Computed values

We ran r²SCAN on the copper indium iodide CuInI4 (space group R-3m) and found that its density of states within about 0.4 eV of the Fermi level is 0.759 states/eV per atom. We ran r²SCAN on the hafnium zirconium titanium nitride HfZrTiN3 (space group C2/c) and found that its density of states within about 0.4 eV of the Fermi level is 0.376 states/eV per atom and its energy relative to the Imm2 order is -0.318 meV/atom. We ran GGA-PBEsol on the vanadium niobium selenide VNbSe4 (space group P2_1/c) (↑↓↑↓ spin stacking of (001) planes) and found that its density of states within about 0.4 eV of the Fermi level is 0.727 states/eV per atom, its largest spin moment on one atom is 0.816 μB and its energy relative to the ferromagnetic start is 53.01 meV per V atom. We ran LDA on Al8NAs4Sb3 (space group P3m1) (at 0.5 GPa) and found that its density of states within about 0.4 eV of the Fermi level is 0.085 states/eV per atom.